DFT results

Pca2_1 ZrO₂ (101) slab in vacuum (8 cation layers), c as the polar axis, 3 surface oxygen exchanged one-for-one for NH on each side per 37 Å² cell
functional: one-shot HSE06 on r²SCAN+rVV10 orbitals and geometries
remark: not checked against measurements; the bare film is only metastable; it may have no barrier to the lower form; sensitive to the arrangement of H; only metastable
change in ionization potential relative to the bare film (from the bulk VBM, averaged over both surfaces): -0.91 eV

a free-standing (100) film of 6 cation layers cut from antipolar orthorhombic (Pbca) Hf0.5Zr0.5O2, indexed on a 10.0 × 5.2 × 5.1 Å cell, Hf and Zr in alternate planes, with 1 NH3 taken up on each face per 27 Å² cell
functional: one-shot HSE06 on r²SCAN+rVV10 orbitals and geometries
remark: not checked against measurements; the bare film is only metastable; sensitive to the arrangement of H
change in ionization potential relative to the bare film (from the bulk VBM, averaged over both surfaces): -2.06 eV